First-principles data

1. interstitial H defect in the near-interface region of model 2 of the SiO2/Si(001) stack, 0.1 Å into the Si from interface 2, bonded to 2 Si at charge +1, bonded to 1 Si at charge -1, Fermi level at the VBM of Si, against H2 molecules: HISS (remark: one site in one model; its depth differs with its charge; not checked against measurements) E^f (q = -1) 2.31 eV
2. atomic oxygen adsorbed on the Mo(110) surface at a cyclopentadienyl precoverage of 2.3 nm⁻², slab area 1.75 × 10⁻¹⁴ cm² per cell: rev-vdW-DF2 (remark: this method missed its lab check on clean surfaces) formation energy referenced to gas-phase H2O and H2 -1.87 eV
3. single N-for-O substitution in an amorphous oxide with cation composition In:Ga:Zn = 4:2:3, on O site, pre-defect bond distances to Ga/In/In = 1.85/2.09/2.14 Å, EC − EF = 0, w.r.t. ½N2 and ½O2: HSE06 (relaxed in HSE06) (remark: a learned potential made the glass; not checked against measurements, and a related check on crystals missed; one site in one model; includes a lasting rearrangement of the glass) defect formation energy E^f[X^q] for q = -1 4.20 eV
4. interstitial oxygen in amorphous InGaZnO4 quenched at 3 K/ps, at a site where it rests at charge 0 as a peroxide ion, with O bonded to Ga at 1.98 Å, In at 2.39 Å, In at 2.48 Å, and O bonded to Zn at 2.09 Å, Zn at 2.12 Å, Ga at 2.13 Å, Fermi level at the conduction band minimum, against ½O2: HSE06 (relaxed in HSE06) (remark: a learned potential made the glass; not checked against measurements, and a related check on crystals missed; one site in one model) defect formation energy E^f[X^q] for q = 0 0.87 eV, defect formation energy E^f[X^q] for q = -1 0.56 eV
5. CH3NCH* on Al-terminated θ-CuAl2(001): r2SCAN+rVV10//rev-vdW-DF2 (remark: the same calculation in rev-vdW-DF2 missed its lab check) formation energy relative to CH4(g), NH3(g) and H2(g) 1.82 eV
6. single F-for-O substitution in an amorphous oxide with cation composition In:Ga:Zn = 3:1:1, O site with Zn–O = 2.07 Å and In–O = 2.12, 2.16, 2.22 Å before defect formation, EF = E_CBM, chemical potentials from ½F2 and ½O2: DD-PBE0 (remark: a learned potential made the glass; not checked against measurements; one site in one model) defect formation energy E^f[X^q] for q = +1 -0.54 eV
7. nitrogen substituting for oxygen in amorphous Ga2O3, site: O, original coordination: 3 Ga (1.79, 1.86, 1.98 Å), Fermi level: CBM, reference states: ½N2 and ½O2: HSE06 (remark: a learned potential made the glass; not checked against measurements, and a related check on crystals missed; one site in one model) defect formation energy E^f[X^q] for q = +1 6.93 eV, defect formation energy E^f[X^q] for q = -1 3.36 eV
8. CH2C(O)CHNC adsorbed on the Cu (111) facet: r2SCAN+rVV10//rev-vdW-DF2 (remark: the same calculation in rev-vdW-DF2 missed its lab check) formation energy referenced to gas-phase CH4, NH3, H2O and H2 7.51 eV
9. single N-for-O substitution in an amorphous oxide with cation composition In:Ga:Zn = 2:1:1, original site bonds O–Ga 1.79 Å, O–Zn 1.93 Å, O–In 2.08 Å, EF = E_CBM, chemical potentials from ½N2 and ½O2: HISS (remark: a learned potential made the glass; not checked against measurements, and a related check on crystals missed; one site in one model) defect formation energy E^f[X^q] for q = +1 5.89 eV, defect formation energy E^f[X^q] for q = -1 4.57 eV
10. cyclo[CCHCHCHCH](ads) on Mo5Si3(110), Si-terminated: RPBE//rev-vdW-DF2 (remark: the same calculation in rev-vdW-DF2 missed its lab check) formation energy referenced to gas-phase CH4 and H2 6.85 eV
11. cyclo[C(CHCH)CCCHCH]* on Ru(10-15): optB88-vdW//rev-vdW-DF2 (remark: the same calculation in rev-vdW-DF2 missed its lab check) formation energy referenced to gas-phase CH4 and H2 6.46 eV
12. one added water molecule (whole or as two hydroxyls) in amorphous In-Ga oxide (In:Ga = 1:1), at a site beside a void where it rests at charge 0 as two hydroxyls, with O bonded to In at 2.16 Å, In at 2.16 Å, Ga at 2.17 Å, and O bonded to Ga at 2.09 Å, In at 2.18 Å, Fermi level at the conduction band minimum, against water vapour: r²SCAN (remark: a learned potential made the glass; not checked against measurements, and a related check on crystals missed; without dispersion; one site in one model) defect formation energy E^f[X^q] for q = 0 -1.03 eV
13. Mo/N-terminated β-Mo2N(001) with adsorbed Mo(NH2)F: rev-vdW-DF2 (remark: this method missed its lab check) formation energy (reference phases: Mo(s), HF(g), NH3(g), H2(g)) -1.70 eV
14. CH2CC adsorbed on Al-terminated RuAl(100) precovered with 1.9 tmm per nm², 1.07 nm² cell, tmm: trimethylenemethane: r2SCAN+rVV10//rev-vdW-DF2 (remark: the same calculation in rev-vdW-DF2 missed its lab check on clean surfaces) formation energy referenced to gas-phase CH4 and H2 4.85 eV, E_ads − E_ads(clean surface), positive if weaker -0.05 eV
15. one extra H2O molecule (intact or dissociated into two OH groups) in amorphous In-Ga-Zn-O (In:Ga:Zn = 5:1:3), at a site beside a void where it rests at charge 0 as two hydroxyls, with O bonded to Zn at 2.06 Å, In at 2.23 Å, In at 2.24 Å, and O bonded to Zn at 2.08 Å, In at 2.15 Å, In at 2.51 Å, Fermi level at the conduction band minimum, against water vapour: HISS (remark: a learned potential made the glass; not checked against measurements, and a related check on crystals missed; without dispersion; one site in one model) defect formation energy E^f[X^q] for q = 0 -0.96 eV
16. Cl on O's site in amorphous In-Ga oxide (In:Ga = 3:1), mean over sites, Fermi level at the conduction band minimum, against ½Cl2 and ½O2: HSE06 (relaxed in HSE06) (remark: a learned potential made the glass; not checked against measurements; some sites trap no further electrons) defect formation energy E^f[X^q] for q = +1 2.09 eV